1. C₆H₁₁NSe₅ (P1): rVV10 calculated bandgap 1.3 eV